DFT results

EV93 run on HfZrRuCo (F-43m), (110) face, 9.0 Å slab finished: density of states within about 0.2 eV of the Fermi energy = 0.641 states/eV per atom, spin polarization around the Fermi energy = -8.78 %, maximum spin magnetic moment on a single atom = 0.952 Bohr magnetons
HISS run on Hf4Ru5Sn (P4/mmm) finished: density of states within about 0.2 eV of the Fermi energy = 0.080 states/eV per atom
r²SCAN run on Ti3TaC2N2 (R-3m), (11-20) face, 4.6 Å slab finished: density of states within about 0.2 eV of the Fermi energy = 0.408 states/eV per atom
HSE run on LaY5Sb6 (C2/m), (010) face, 13.1 Å slab finished: density of states within about 0.2 eV of the Fermi energy = 0.158 states/eV per atom
OFR2 run on TaMo6 (R-3) finished: density of states within about 0.2 eV of the Fermi energy = 0.515 states/eV per atom
HSE run on FeCo3 (I4/mmm), (100) surface, 8.7 Å film finished: density of states within about 0.2 eV of the Fermi energy = 0.275 states/eV per atom, spin polarization around the Fermi energy = -33.00 %, maximum spin magnetic moment on a single atom = 3.315 Bohr magnetons
GGA-PBEsol run on NbRuP (Pnma), (001) face, 7.1 Å slab finished: density of states within about 0.2 eV of the Fermi energy = 0.857 states/eV per atom
GGA-PBEsol run on RhIr2Te6 (C2/m) finished: density of states within about 0.2 eV of the Fermi energy = 0.236 states/eV per atom